Ni4InO8 (R-3m), double counting: following, bands: r2scan, kelvin: 600 / r2SCAN+DMFT at 600 K / relative resistivity variation (assumed scattering rate 1/τ → 0.1/τ): 58 %
MoSi (P-6m2) / DFT (r2SCAN) / current spin polarisation (positive for majority spin): 0.00 % / lowest Drude plasma frequency in any crystal direction: 3.75 eV / ħω_p (largest principal component): 4.11 eV / ρλ: 16.3 10⁻¹⁶ Ω m² / ρ × λ (best axis): 13.4 10⁻¹⁶ Ω m² / ρλ along the worst axis: 18.3 10⁻¹⁶ Ω m²
AsScSe<sub>3</sub> (P6<sub>3</sub>/m) / hybrid DFT (HSE06) / theoretical electronic band gap: 1.6 eV
Co<sub>5</sub>Pt<sub>4</sub> (Fm-3m) / phonons alone in PBEsol, with the spins held in order, at 300 K / ρ<sub>ph</sub>(300 K): 12.42 μΩ-cm / electron MFP for e-ph scattering ℓ<sub>e</sub>-ph(300 K): 16.3 nm
BiInSn (P6<sub>3</sub>/mmc) / r2SCAN+rVV10 / atomic volume: 29 Å³ per atom
ZnZr<sub>3</sub> (P4/mmm) / DFT (PBEsol) / net magnetic moment μ: 0.0 μB/atom
Al<sub>2</sub>CaGe<sub>2</sub>Zn<sub>2</sub> (P-3m1) / DFT (r2SCAN) / electrical resistivity of a square nanowire 8 nm wide at 300 K (r2SCAN): 38.7 μΩ-cm
NiV2O6 (C2/m), (20-3) surface / DFT (r2SCAN) / surface energy σ: 0.6 J/m²
β-lithium metagallate / DFT (r2SCAN) / ρ<sub>calc</sub>: 4.21 g/cm^3 / decomposition energy (negative if stable): -87 meV per atom / cohesive energy: 4.74 eV/atom; vs observed: density 4.187 g/cm³ (orthorhombic, point group mm2, single crystal)
ordered Sn<sub>0.5</sub>Si<sub>0.5</sub>O<sub>2</sub> (P2<sub>1</sub>) / DFT (r2SCAN) / atomic volume: 12 Å³ per atom
Ba<sub>3</sub>FGaHN<sub>3</sub> (P-1) / DFT (r2SCAN) / ρ<sub>calc</sub>: 5.46 g/cm^3 / decomposition energy (negative if stable): 27 meV per atom / cohesive energy: 4.21 eV/atom
sodium metatantalate (R-3c), wavelength: 193 / HSE06 with independent particles, at long wavelengths / long-wavelength refractive index (HSE06-IPA): 2.01 / long-wavelength birefringence in the independent-particle approximation with HSE06 bands: 0.003